DFT results

rhombohedral scandium bismuth iron oxide (ScBiFe2O6) (#146), NM calculation | PBEsol | density of states within about 0.2 eV of the Fermi level 0.937 states/eV per atom | energy relative to the ferromagnetic start 290.5 meV per Fe atom
fergusonite lutetium orthoniobate (#15), +2% [010] uniaxial strain | MACE-MPA-0+D3(BJ) (machine-learned potential) | volume 12.0 Å³ per atom
hexagonal scandium tin nitride (Sc3SnN2) (#194), pressurized to 6 GPa | r2SCAN | volume 14.5 Å³ per atom
tetragonal BaCdAsF (#129) | GW (G₀W₀@r2SCAN) | calculated smallest direct gap 1.774 eV